DFT results

Calculations on a surface Ru atom (bonded to 9 Ru, and to I of the adsorbate; 1.2 Å below the adsorbate-free surface's top heavy atom) beside intact adsorbed EtI on O-precovered Ru(0001) (0.25 ML, hcp sites, 2×2) (coverage 0.99 × 10¹⁴ cm⁻²) with RPBE ΔSCF on r²SCAN+rVV10 geometries (remark: its lab check passed, but had no case like this) yield a core-level Ru 3d5/2 binding energy (from the Fermi level, calibrated to one measured line) of 279.62 eV and a core-level Ru 3d5/2 binding-energy shift (relative to the substrate's own line) of -0.37 eV.
With RPBE ΔSCF on r²SCAN+rVV10 geometries, we obtain for a Ru atom (in C9H9O3Ru; bonded to 7 C, and to Pt of the surface) of the adsorbed product of the step Ru(dmbd)(CO)3 → C9H9O3Ru* + H* (Ru(dmbd)(CO)3 dissociates at a C-H bond of one of the diene's methyls; dmbd = 2,3-dimethylbutadiene) on bare Pt(111) (coverage 0.94 per nm²) (remark: its lab check passed, but had no case like this; the program warned about the relaxation's electronic state; its calibration, in a metal, may not carry over; the product may have lower forms; less sure for a transition metal in a compound) a core-level Ru 3d5/2 binding energy (from the Fermi level, calibrated to one measured line) of 280.50 eV.
Calculations on a surface Ru atom (bonded to H, 6 Al and 4 Ru, and to 2 C and Pt of the adsorbate; 0.5 Å above the adsorbate-free surface's top heavy atom) beside intact adsorbed Pt(MeCp)Me3 on clean RuAl(110) (coverage 1.00 × 10¹⁴ cm⁻²) with r²SCAN ΔSCF on r²SCAN+rVV10 geometries (remark: its lab check passed, but had no case like this; partly dissociated, with a bond stretched by over 18%; its calibration, in a metal, may not carry over; at best metastable, as a reacted form is lower) yield a core-level Ru 3d5/2 binding energy (from the Fermi level, calibrated to one measured line) of 279.38 eV.